At the r2SCAN meta-GGA level, Al$_2$PtMgO$_6$ [#2] shows an average volume per atom of 10 Å3/atom.

According to r2SCAN meta-GGA, Si3AsH6 [P-3] has an enthalpy of formation of 0.0 eV atom⁻¹.

According to the study of doping limits (r2SCAN, against HSE06's band edges), BaLi$_4$As$_2$ [#166] has an n-type dopability limit below the conduction-band minimum (CBM) of -0.80 eV.

At the HSE06 hybrid DFT level, Li3Sb(OH)6Cl2 [P321] shows a theoretical minimum direct band gap of 5.91 eV.